Computed values

Hf8Nb24C31F (Pm-3m) (no spin) was studied in r2SCAN meta-GGA, where its crystallographic density D_x equals 9.04 g/cm^3, its atomization energy per atom equals 7.71 eV atom⁻¹ and its density of states at the Fermi level equals 0.362 per eV per atom.
Within r2SCAN meta-GGA, RhTaO4 (I41md) is found to have a crystallographic density D_x of 8.58 g/cm^3, an E_compound − E_competing phases of 12 meV/atom and an atomization energy per atom of 6.31 eV atom⁻¹.
Within r2SCAN meta-GGA, Li3Bi3Si2O10 (Pc) is found to have a crystallographic density D_x of 6.06 g/cm^3, an E_compound − E_competing phases of 66 meV/atom and an atomization energy per atom of 4.85 eV atom⁻¹.
niobium monoselenide (NbSe) (P6_3/mmc) was studied in r2SCAN+rVV10, where its modulus of rigidity equals 82 GPa and its elastic modulus equals 210 GPa.